DFT results

SrAl2Po4 in I422 by DFT (PBEsol) => formation energy -0.55 eV/atom
CdZn2In2O6 in R3m by hybrid DFT (HSE06) => volume 13.5 Å³/atom